Crystal	Symmetry	System	Theory	Remark	Result	experiment
monoclinic MnFe₂	C2/m	uniaxially strained by -2.25% along [100]	MEAM (force field)	doubtful	E_strained − E_unstrained 2.006 meV atom⁻¹; stress along the uniaxial loading direction (positive for tension) -2.017 GPa	-
cubic ZnSe	-	uniaxially strained by -2% along [111]	RPBE	-	calculated energy gap 1.13 eV	unstrained ZnSe (F-43m): band gap = 2.8 eV (bulk)
Sr2In2SnPb	P3m1	-	PBEsol	-	calculated energy gap 0.00 eV	-
trigonal Ge₅Si₇	P3m1	-	PET-OMAD-S (machine-learned potential)	-	atomic volume 21.0 A^3/atom	-
trigonal HfSSe	P3m1	+0.5% (0001) biaxial strain	LDA	-	E_strained − E_unstrained 0.517 meV atom⁻¹; mean in-plane stress σ∥ (positive = tensile) 0.802 GPa	-
monoclinic Zn₂SeTe	P2	-	Stillinger-Weber (force field)	doubtful: it relaxed to a cell whose proportions differ from the given one's by over 8%; without LO-TO splitting	ω_max(Γ) 293 cm^-1	-
Rb2MnF4	I4/mmm	-	LDA	-	heat of formation -2.80 eV/atom	-
monoclinic TeSe₅	C2	+1% (010) biaxial strain	PBEsol	-	longest Se–neighbour distance in the first coordination sphere 2.669 Å; strain component in the direction normal to (010) -0.979 %	-